Calculated properties

Compound & Space group & Case & Theory & Remark & ΔEf [eV] \\
\hline
CoAgCu6 & P4/mmm & Co_Ag[0] center, 32-atom cell, μi = μi(pure element) & BEEF-vdW & doubtful: it includes the strain energy of another functional's geometry & 0.22 \\